Computed values

Li2CoI4 (space group No. 121) | r2SCAN+U+rVV10 | volume 34.2 Å³ per atom